Crystal, Symmetry, System, Functional, Remark, Result
(110)-oriented B2 FeCo surface, Pm-3m, slab thickness = 9.9 Å, GGA-PBEsol, -, mean NN distance 2.388 Å; film thickness measured between the outermost atomic centers 7.971 Å; shortest interatomic contact 2.328 Å
ordered Ta₀.₅Nb₀.₅Al₃, Cmmm, "neutral Nb vacancy defect, biaxially strained by -0.75% in the (010) plane (tetragonal {001}), cell of 32 atoms, relative to the elemental phases", GGA-PBE, doubtful: it includes the strain energy of another functional's geometry, energy of formation 2.3 eV
In5GaTe5Se, -, sheet, GGA-PBEsol, -, mixing energy relative to isostructural In₅GaSe₆ and In₅GaTe₆ sheets 12.48 meV atom⁻¹
ZnMgSi₂O₆, R3, "Li replacing Mg, 1 out of 4", WC, -, net spin magnetisation per cell 0.999 Bohr magnetons; largest single-site spin moment (m_max) 0.056 Bohr magnetons
AlB₂P₃, I-4m2, -, GGA-PBEsol, -, V/N 14 Å3/atom
PdTa₂S₆, C2/m, "neutral S vacancy defect (site 1 of 3), 27-atom cell, μ_i = μ_i(pure element)", r2SCAN+rVV10, doubtful: it includes the strain energy of another functional's geometry, energy of formation 2.1 eV
CuAl, -, "film with its surfaces parallel to the (10-10) planes, slab thickness ca. 7 Å, Miller indices {211} referred to the underlying cubic lattice", GGA-PBEsol, -, cell length a 2.743 Å; b 12.19 Å; mean NN distance 2.474 Å; thickness between the outermost atoms 6.230 Å
SrSnS3, Pnma, "Bi substituting for Sn, 1 in 8", GGA-PBE, doubtful, net spin magnetisation per cell 0.332 Bohr magnetons; largest single-site spin moment (m_max) 0.047 Bohr magnetons